First-principles data

## TiHfGe2O8 in Imm2, neutral O vacancy defect (VO) (site 2 of 4), pure-element reservoirs, 24-atom supercell
r2SCAN+D3(BJ)-ATM results
remark: doubtful: it includes the strain energy of another functional's geometry
energy of formation: 4.7 eV

## Ca2MnPt4Ga3 in P-4m2, neutral N interstitial, 30-atom cell
HSE06 results
near-Fermi-level density of states (DOS, window half-width ≈ 0.4 eV): 0.298 states/eV per atom
spin polarization near the Fermi level: 6.35 %
total spin moment per cell: 12.95 Bohr magnetons

## In7Pd3 in Im-3m, Cd at the In position (CdIn) (4-fold site), 1-in-28 replacement
PBEsol results
remark: doubtful
substitutional energy: 0.3 eV

## Al3In5P3As5 in Pm
r2SCAN+D3(BJ)-ATM results
calculated max. energy gap near E_F: 1.297 eV
calculated E_LUMO − E_HOMO: 1.297 eV